When gaseous BF3(NHMe2) (name: (dimethylamine)trifluoroboron) is calculated with binary-encounter-Bethe (BEB) theory on G0W0 levels//ωB97X-D3(BJ) (remark: this method missed its lab check), the peak total electron-impact ionization cross section is 12.8 Å². When gaseous SnMeF3 (name: trifluoro(methyl)tin) is calculated with binary-encounter-Bethe (BEB) theory on Hartree-Fock orbitals with an ωB97M-V threshold (remark: this method missed its lab check), the peak total electron-impact ionization cross section is 8.06 Å². We ran binary-encounter-Bethe (BEB) theory on G0W0 levels//ωB97X-D3(BJ) on gaseous ZrOCl (name: chlorooxozirconium) (remark: not checked against measurements) and found that its peak total electron-impact ionization cross section is 10.5 Å² and its electron energy at the peak of the ionization cross section is 70 eV. We ran binary-encounter-Bethe (BEB) theory on G0W0 levels//ωB97X-D3(BJ) on gaseous Te(OiPr)2 (name: diisopropoxotellurium) (remark: this method missed its lab check) and found that its peak total electron-impact ionization cross section is 26.3 Å². We ran binary-encounter-Bethe (BEB) theory on G0W0 levels//ωB97X-D3(BJ) on gaseous W(CO)5(NH3) (name: amminepentacarbonyltungsten) (remark: not checked against measurements) and found that its peak total electron-impact ionization cross section is 25.5 Å² and its electron energy at the peak of the ionization cross section is 82 eV. We ran binary-encounter-Bethe (BEB) theory on G0W0 levels//ωB97X-D3(BJ) on gaseous RuCpH(CO) (name: carbonyl(cyclopentadienyl)hydridoruthenium) (remark: not checked against measurements) and found that its peak total electron-impact ionization cross section is 22.1 Å² and its electron energy at the peak of the ionization cross section is 74 eV. We ran binary-encounter-Bethe (BEB) theory on Hartree-Fock orbitals with an ωB97M-V threshold on gaseous AsH2(vinyl) (name: vinylarsine) (remark: this method missed its lab check) and found that its peak total electron-impact ionization cross section is 9.54 Å². We ran binary-encounter-Bethe (BEB) theory on G0W0 levels//ωB97X-D3(BJ) on gaseous SiBr2I (name: dibromoiodosilyl radical) (remark: this method missed its lab check) and found that its peak total electron-impact ionization cross section is 17.3 Å². We ran binary-encounter-Bethe (BEB) theory on G0W0 levels//ωB97X-D3(BJ) on gaseous SiF3(dmae) (name: (2-dimethylaminoethoxy)trifluorosilane) (remark: this method missed its lab check) and found that its peak total electron-impact ionization cross section is 19.9 Å². We ran binary-encounter-Bethe (BEB) theory on G0W0 levels//ωB97X-D3(BJ) on gaseous MgCl(OtBu) (name: (tert-butoxo)chloromagnesium) (remark: this method missed its lab check) and found that its peak total electron-impact ionization cross section is 19.6 Å². When gaseous Mo(NtBu)2(OH) (name: bis(tert-butylimido)(hydroxo)molybdenum) is calculated with binary-encounter-Bethe (BEB) theory on G0W0 levels//ωB97X-D3(BJ) (remark: not checked against measurements), the peak total electron-impact ionization cross section is 35.7 Å² and the electron energy at the peak of the ionization cross section is 74 eV. When gaseous BF3(OMe2) (name: (dimethyl ether)trifluoroboron) is calculated with binary-encounter-Bethe (BEB) theory on G0W0 levels//ωB97X-D3(BJ) (remark: this method missed its lab check), the peak total electron-impact ionization cross section is 12.1 Å².